First-principles data

* tetragonal Au₂ZnGa₃ (P-4m2): r2SCAN meta-GGA (remark: doubtful) energy relative to the Pn-3m order 1.746 meV/atom
* tetragonal Ni₂InSn₃ (P-4m2): HSE06 hybrid DFT (remark: doubtful: it includes the strain energy of another functional's geometry) energy relative to the Pn-3m order 0.979 meV/atom
* Au2Sn3Pb (P-4m2): GAM energy relative to the Pn-3m order -4.396 meV/atom